Simulation summary

Q: What does transition-state theory on HSE06-D3(BJ)//r2SCAN+rVV10 with a ωB97M-V cluster correction give for the reaction O-H* + O-SiHMe(OEt)* → (O)2SiHMe* + EtOH (later ligand exchange; following O-H* + SiHMe(OEt)2 → O-SiHMe(OEt)* + EtOH; the grafted Si is bonded to one O of the surface) on amorphous SiO2 with 4.1 OH per nm² (1.45 nm² cell) (remark: r2SCAN+rVV10 missed its lab check on barriers; one patch of a glass that a learned potential made; the reference surface relaxed to a lower form)?
A: The log_10 of the elementary rate constant k in s⁻¹ for passage over the barrier at T = 100 °C is -7.6, the log_10 of the elementary rate constant k in s⁻¹ for passage over the barrier at T = 200 °C is -3.6, the log_10 of the elementary rate constant k in s⁻¹ for passage over the barrier at T = 300 °C is -0.9 and the log_10 of the elementary rate constant k in s⁻¹ for passage over the barrier at T = 400 °C is 0.9.

Q: What does transition-state theory on RPBE//r2SCAN+rVV10 give for the reaction I* + H* → HI(g) (recombinative desorption) at the two atoms of one dimer (Si-I and Si-H) on 2×1-reconstructed Si(001) with all other surface sites terminated by Cl (2.36 nm² surface cell) (remark: r2SCAN+rVV10 missed its lab check on barriers; the products lie above the transition state; the saddle may be that of another motion)?
A: The log_10 of the elementary rate constant k in s⁻¹ for passage over the barrier at T = 400 °C is -2.7, the log_10 of the elementary rate constant k in s⁻¹ for passage over the barrier at T = 600 °C is 1.1, the log_10 of the elementary rate constant k in s⁻¹ for passage over the barrier at T = 800 °C is 3.5 and the log_10 of the elementary rate constant k in s⁻¹ for passage over the barrier at T = 1000 °C is 5.2.